DFT results

MoNb2S2Se4 (space group P3m1)
functional: rev-vdW-DF2
calculated electronic band gap: 0.00 eV

GeSnTe3 (space group P-31m), (0001) plane strained biaxially by -2%
functional: optB88-vdW
average DOS within approximately ±0.2 eV of the Fermi level: 0.402 states/eV per atom
strain energy: 4.978 meV/atom
mean in-plane stress (negative in compression): -1.265 GPa

Mo6SnPb (space group Pm-3), -1.5% biaxial strain in the (001) plane
functional: r2SCAN
density: 11.32 g/cc
mean nearest-neighbor separation: 2.589 Å
shortest Sn–neighbor distance in the first coordination shell: 2.820 Å
maximum first-shell bond length around tin: 2.872 Å
lattice strain Δd/d_0 of the (001) planes: 1.085 %

ReS6Ta2 (space group Cm)
functional: vdW-DF-C09
V/N: 17.7 Å³ per atom

CuO4SnZn2 (space group Imm2), P = 2 GPa
functional: rev-vdW-DF2
lattice parameter a: 5.530 Å
b: 5.531 Å
lattice constant c: 7.548 Å
density: 5.423 g/cc
mean nearest-neighbor separation: 2.007 Å
shortest O–neighbor distance in the first coordination shell: 1.963 Å

Al3Cu3Ru4 (space group Cm), (001) plane strained biaxially by +1.6%
functional: optB88-vdW
average DOS within approximately ±0.2 eV of the Fermi level: 0.879 states/eV per atom

Hf3O8Zr (space group R-3m), P = 5 GPa
functional: r2SCAN
V/N: 10.5 Å³ per atom

Fe2PtAl3 (space group P4/mmm)
functional: HSE06
remark: doubtful: it includes the strain energy of another functional's geometry
E_form: -0.31 eV per atom

lead(II) oxide (space group Fm-3m)
functional: PBEsol
Voigt–Reuss–Hill shear modulus: 39.06 GPa
Hill-averaged Young's modulus: 103.8 GPa
elastic stiffness constant C11: 180.2 GPa
elastic stiffness constant C12: 60.71 GPa
elastic stiffness constant C44: 29.20 GPa
isotropic Poisson ratio (VRH): 0.328

Ta6Pt7 (space group R-3m)
functional: r2SCAN
E_form: -0.47 eV per atom

platinum disulfide (space group Pnnm), at the lattice parameters of NiS2
functional: HSE06
average DOS within approximately ±0.2 eV of the Fermi level: 0.426 states/eV per atom

Cs2HgRb2Sb2 (space group R-3m), (0001) plane strained biaxially by +2%
functional: PBEsol+D3
orientationally averaged effective hole mass (harmonic average): 1.217 m_e